Calculated properties

Calculations on Cs2SnBr4Cl2 in I4/mmm with r2SCAN yield an E_mix (ref. Cs2SnCl6 and Cs2SnBr6, both Fm-3m) of 4.153 meV/atom.
With PBEsol, we obtain for Cs2SnBr2Cl4 in I4/mmm (remark: doubtful: the cell and its end members may not have kept one structure) an E_mix (ref. Cs2SnCl6 and Cs2SnBr6, both Fm-3m) of 3.386 meV/atom.